Computed values

Q: What does PW6B95-D3(BJ)//ωB97X-D3(BJ) give for the insertion reaction SiH$_{2}$I$_{2}$ + SiHCl → SiH$_{2}$ClSiHI$_{2}$ in the gas phase?
A: The ΔH of reaction at 298 K is -196.1 kJ mol⁻¹.

Task: estimate the PBE0-D3(BJ)//ωB97X-D3(BJ) result for the gas-phase ligand-exchange reaction GaF$_{3}$ + Ga(CH$_{3}$)$_{3}$ → Ga(CH$_{3}$)F$_{2}$ + Ga(CH$_{3}$)$_{2}$F (remark: not checked against measurements).
Answer: ΔH of reaction at 298 K -73.6 kJ mol⁻¹

Task: estimate the PW6B95-D3(BJ)//ωB97X-D3(BJ) result for the gas-phase ligand exchange WBr5 + SiH2Cl2 → WBr4Cl + SiH2BrCl (remark: not checked against measurements; strong spin-orbit coupling is left out).
Answer: ΔH of reaction at 298 K 7.1 kJ mol⁻¹

Task: estimate the CCSD(T)//ωB97X-D3(BJ) result for the gas-phase abstraction Pt(CH3)2(CO)2 + CH3 → Pt(CH2)(CH3)(CO)2 + CH4 (remark: the same calculation in ωB97M-V missed its lab check on transition metals' reaction enthalpies).
Answer: ΔH of reaction at 298 K -29.4 kJ mol⁻¹

Task: estimate the PW6B95-D3(BJ)//ωB97X-D3(BJ) result for the gas-phase reaction of MeCpPtMe3 with SiCl$_{4}$ to give MeCpPtMe2Cl and SiCl$_{3}$CH$_{3}$ (remark: not checked against measurements).
Answer: ΔH of reaction at 298 K -7.5 kJ mol⁻¹

Task: estimate the ωB97M-V//ωB97X-D3(BJ) result for the gas-phase protolysis TaH2(CH3O)Cp2 + CH3OH → TaH(CH3O)2Cp2 + H2 (remark: this method missed its lab check on transition metals' reaction enthalpies).
Answer: ΔH of reaction at 298 K -46.9 kJ mol⁻¹, free enthalpy of reaction Δ$_{r}$G at 100 °C and 1 bar -27.3 kJ mol⁻¹, free enthalpy of reaction Δ$_{r}$G at 200 °C and 1 bar -22.2 kJ mol⁻¹, free enthalpy of reaction Δ$_{r}$G at 300 °C and 1 bar -17.4 kJ mol⁻¹ and free enthalpy of reaction Δ$_{r}$G at 400 °C and 1 bar -12.8 kJ mol⁻¹

Q: What does PW6B95-D3(BJ)//ωB97X-D3(BJ) give for MoOF$_{4}$ + H$_{2}$O$_{2}$ → MoO(OOH)F$_{3}$ + HF (gas-phase protonolysis) (remark: the same calculation in ωB97M-V missed its lab check on transition metals' reaction enthalpies)?
A: The ΔH of reaction at 298 K is 4.9 kJ mol⁻¹.

Task: estimate the PW6B95-D3(BJ)//ωB97X-D3(BJ) result for the gas-phase protolysis Mo(CH2CHCH2)Cp(CO)2 + HN(CH3)2 → Mo(N(CH3)2)Cp(CO)2 + CH3CHCH2 (remark: the same calculation in ωB97M-V missed its lab check on transition metals' reaction enthalpies).
Answer: ΔH of reaction at 298 K 42.8 kJ mol⁻¹